Calculated properties

Task: estimate the DFT (r2SCAN) result for Mg₅Ag₂Ga₂ (C2/m) (remark: metallic, and in good metals electrons carry most of the heat).
Answer: K/G 2.12, longitudinal acoustic velocity 4.45 km s⁻¹, transverse sound velocity 2.39 km s⁻¹, average speed of sound 2.67 km s⁻¹, θ_D 296 K and theoretical minimum κ_L 0.71 W m-1 K-1